{"compound": "F diffusion along the Σ7 (321)[-111] symmetric tilt grain boundary in bcc Mo", "method": "PBEsol", "remark": "the same calculation in r2SCAN missed its lab check", "segregation energy from its most stable site in bulk Mo (negative if bound) [eV]": -2.57}